When an ordered monolayer of the phosphonic acid C6H7O3P (R-PO(OH)2 → RPO3H* + ½ H2, R = phenyl) on bare Cu(111) (3.64 molecules per nm², 1 per cell) is calculated with rev-vdW-DF2 (remark: this kind of calculation missed its lab check; such tilts were far too large), the angle between the chain axis and the surface normal is 43 °.